First-principles data

1. NpLi2NaS4 (space group I-4m2): r²SCAN formation energy per atom -1.5 eV atom⁻¹
2. CuSrS2 (space group Cmcm): r²SCAN formation energy per atom -1.3 eV atom⁻¹
3. C14H16N2O2 (space group P2_1): r2SCAN+rVV10 formation energy per atom -0.2 eV atom⁻¹
4. MoGaSr2O6 (space group P2_1/c): r2SCAN+U formation energy per atom -2.7 eV atom⁻¹
5. Pd3RhSi4 (space group Pm): r²SCAN formation energy per atom -0.6 eV atom⁻¹
6. Ca5Au2 (space group C2/c): r²SCAN formation energy per atom -0.6 eV atom⁻¹
7. Al4Zn3 (space group C2/m): r²SCAN formation energy per atom 0.1 eV atom⁻¹
8. Ag8TeBr6 (space group R-3): r2SCAN+rVV10 formation energy per atom -0.3 eV atom⁻¹
9. GeIrTe4 (space group C2/m): r2SCAN+rVV10 formation energy per atom -0.2 eV atom⁻¹
10. Ag2ScCa (space group P4/mmm): r²SCAN formation energy per atom -0.3 eV atom⁻¹
11. CrNiCuO4 (space group Imma): r2SCAN+U formation energy per atom -1.5 eV atom⁻¹
12. RuHBrCl6 (space group C2): r2SCAN+rVV10 formation energy per atom -0.6 eV atom⁻¹
13. ScPd2Ga (space group Fm-3m): r²SCAN formation energy per atom -0.9 eV atom⁻¹
14. Zr6Rb8GeBr20 (space group Fm-3m): r2SCAN+rVV10 formation energy per atom -1.7 eV atom⁻¹
15. In4Pd5Mn (space group P4/mmm): r²SCAN formation energy per atom -0.6 eV atom⁻¹
16. Ac3TaO7 (space group Cmcm): r²SCAN formation energy per atom -3.6 eV atom⁻¹
17. Cs2PdSeS (space group Imm2): r2SCAN+rVV10 formation energy per atom -1.1 eV atom⁻¹
18. MnRbOSe (space group Pmmn): r²SCAN formation energy per atom -1.4 eV atom⁻¹
19. UIn2NaCl6 (space group R3): r2SCAN+U formation energy per atom -1.7 eV atom⁻¹
20. CuIrScSi2 (space group I-4m2): r²SCAN formation energy per atom -0.7 eV atom⁻¹
21. SnAuLi6 (space group R-3m): r²SCAN formation energy per atom -0.4 eV atom⁻¹
22. Ti2CrTe6 (space group P-3m1): r2SCAN+rVV10 formation energy per atom -0.7 eV atom⁻¹
23. Np2CdCuO8 (space group Cmmm): r²SCAN formation energy per atom -2.3 eV atom⁻¹
24. InAg9Ca2 (space group R-3m): r²SCAN formation energy per atom -0.1 eV atom⁻¹